{"compound": "the reaction H2* + Cl* → HCl* + H* on Si-terminated TaSi2(10-12)", "method": "rev-vdW-DF2", "breaking H–H bond length in the transition state [Å]": 1.15, "d(H–Cl) at the transition state for the incipient bond [Å]": 1.46, "ν‡ (magnitude of the imaginary frequency, fixed slab) [cm^-1]": 294, "net Bader charge of the adsorbate at the transition state [e]": -0.65, "ZPE difference between transition state and initial state [eV]": 0.01}
{"compound": "H2* → 2 H* on CH2CHCHCH2-precovered Ru(0001) (2.0 CH2CHCHCH2/nm²)", "system": "1.02 nm² cell", "method": "rev-vdW-DF2", "breaking H–H bond length in the transition state [Å]": 1.11, "ν‡ (magnitude of the imaginary frequency, fixed slab) [cm^-1]": 663, "net Bader charge of the adsorbate at the transition state [e]": -0.15}
{"compound": "reaction H2* → 2 H* on Al-terminated γ-TiAl(110)", "method": "rev-vdW-DF2", "remark": "a lower path, on which other bonds change too, may exist", "breaking H–H bond length in the transition state [Å]": 0.99, "ν‡ (magnitude of the imaginary frequency, fixed slab) [cm^-1]": 870, "net Bader charge of the adsorbate at the transition state [e]": -0.59, "ZPE difference between transition state and initial state [eV]": -0.04}